1. ScTaO4 (scandium tantalate) (Pc): PBEsol calculated energy gap 2.94 eV
2. NbTaO5 (P2/m): GLLB-SC (remark: doubtful) electron effective mass 2.00 m0
3. SnGe2Te3 (P1): PBEsol atomic volume 27.6 Å³ per atom
4. ordered Ba0.5Sr0.5Au5 (P6/mmm): r2SCAN density of electronic states g(E) within roughly 0.4 eV on either side of the Fermi level 0.355 states/eV per atom
5. AuInSb2 (P3m1), on the lattice of InGaSb2: HSE03 calculated energy gap 0.00 eV
6. Cs2NaVO4 (P21/m): r2SCAN largest single-site spin moment (m_max) 0.000 μ_B
7. TiSnSr2O6 (Fm-3m), +1.2% uniaxial strain along [110]: PET-OMAD-S+D3(BJ) (machine-learned potential) atomic volume 12.4 Å³ per atom
8. Cd3Zn5S5Se3 (Cm): SevenNet-0 (machine-learned potential) Voigt–Reuss–Hill shear modulus 20.12 GPa, Young's modulus E in the Hill approximation 54.00 GPa